DFT-PBE run on RuNiAl6 in P-6m2, Ag substituting for Ru, 1 in 4 finished: density of states within about 0.4 eV of the Fermi level = 0.323 states/eV per atom
DFT-PBE run on NbTa2N3 in Cm, #8, C dopant on a N site (CN) (next to 1 Nb and 5 Ta), dopant: C, 11.1% (remark: doubtful) finished: density of states within about 0.4 eV of the Fermi level = 0.228 states/eV per atom
DFT-PBE run on NbSnS2 in P63/mmc, neutral Sn vacancy, 32-atom cell finished: density of states within about 0.4 eV of the Fermi level = 0.421 states/eV per atom
DFT-PBEsol run on HfAu2 in I4/mmm finished: density of states within about 0.4 eV of the Fermi level = 0.422 states/eV per atom
DFT (LDA) run on VCrP2Se8 in C2 finished: density of states within about 0.4 eV of the Fermi level = 0.398 states/eV per atom, spin polarisation near the Fermi level = 64.19 %, largest spin moment on one atom = 3.040 μB
DFT-PBE run on WSiC2 in P63mc, #186, Sb dopant on a Si site (SbSi), 1/8 substitution finished: density of states within about 0.4 eV of the Fermi level = 0.383 states/eV per atom
DFT (LDA) run on ZrNi2 in Fd-3m, Ti substituting for Zr, 25% Ti finished: density of states within about 0.4 eV of the Fermi level = 1.091 states/eV per atom
DFT-PBEsol run on covellite copper(II) sulfide finished: density of states within about 0.4 eV of the Fermi level = 0.325 states/eV per atom
DFT-PBEsol run on NbHfCN in P-6m2, #187, neutral N self-interstitial (N_{i}), 32 atoms per supercell finished: density of states within about 0.4 eV of the Fermi level = 0.210 states/eV per atom
DFT-PBEsol run on epsilon-ditungsten carbide finished: density of states within about 0.4 eV of the Fermi level = 0.561 states/eV per atom
DFT (r2SCAN) run on SiGe5C2 in P-42m, In substituting for Ge (next to 4 Ge), 1 in 20 finished: density of states within about 0.4 eV of the Fermi level = 0.179 states/eV per atom
vdW-DF-C09 run on Ti5HfN6 in C2/m, #12, neutral Ti vacancy (VTi) (site 2 of 3), 24 atoms per supercell finished: density of states within about 0.4 eV of the Fermi level = 0.341 states/eV per atom
DFT-PBEsol run on HfSeTe, Nb dopant on a Hf site (NbHf) in a sheet, dopant: Nb, 14.3% (remark: doubtful) finished: density of states within about 0.4 eV of the Fermi level = 0.362 states/eV per atom
DFT (LDA) run on WNbS4 in P-6m2, #187, neutral S vacancy (VS) (next to 3 W), 24 atoms per supercell finished: density of states within about 0.4 eV of the Fermi level = 0.421 states/eV per atom
DFT (LDA) run on YPtCd in I4mm, neutral Pt-on-Cd antisite, 27-atom cell finished: density of states within about 0.4 eV of the Fermi level = 0.374 states/eV per atom
DFT-PBE run on CaSr2Ba3K2 in R3m, #160 finished: density of states within about 0.4 eV of the Fermi level = 1.436 states/eV per atom, energy of mixing from K2Ba3Sr3 and K2Ba3Ca3 in the R3m structure = 8.346 meV/atom